r²SCAN+U predicts that BaNi2TiO6 (P1) has a magnetic moment per atom of 0.15 Bohr magnetons per atom. r²SCAN+rVV10 gives Au2MoCO6 (P-1) a magnetic moment per atom of 0.01 Bohr magnetons per atom. r²SCAN+U gives InCrO3 (R-3) (remark: the magnetic order is undecided) a magnetic moment per atom of 0.60 Bohr magnetons per atom. DFT (r2SCAN) predicts that Li2Ti3Bi2Te2 (P-3m1) has a magnetic moment per atom of 0.00 Bohr magnetons per atom. r²SCAN+rVV10 predicts that GeNb2MoO10 (P-4) has a magnetic moment per atom of 0.00 Bohr magnetons per atom. DFT (r2SCAN) gives HfWRu (Cmmm) a magnetic moment per atom of 0.00 Bohr magnetons per atom. r²SCAN+rVV10 predicts that LaF (P321) (remark: the magnetic order is undecided) has a magnetic moment per atom of 0.01 Bohr magnetons per atom. DFT (r2SCAN) gives Mn3Pd (P4/mmm) a magnetic moment per atom of 0.00 Bohr magnetons per atom. DFT (r2SCAN) predicts that Sr2InAlO5 (Pnma) has a magnetic moment per atom of 0.00 Bohr magnetons per atom. DFT (r2SCAN) gives Sr2Y2CP2 (Cc) a magnetic moment per atom of 0.00 Bohr magnetons per atom. r²SCAN+rVV10 gives Sn2GeO4 (P42/mbc) a magnetic moment per atom of 0.00 Bohr magnetons per atom. r²SCAN+rVV10 predicts that Ag2TaSbO6 (Pbca) has a magnetic moment per atom of 0.00 Bohr magnetons per atom. DFT (r2SCAN) gives CuZr2O5 (P212121) a magnetic moment per atom of 0.00 Bohr magnetons per atom. r²SCANh gives Mg3W2H18 (P-3) a magnetic moment per atom of 0.00 Bohr magnetons per atom. r²SCAN+rVV10 gives GeMo2O7 (P21) (remark: the magnetic order is undecided) a magnetic moment per atom of 0.01 Bohr magnetons per atom. DFT (r2SCAN) predicts that VMo2Cr (F-43m) has a magnetic moment per atom of 0.14 Bohr magnetons per atom.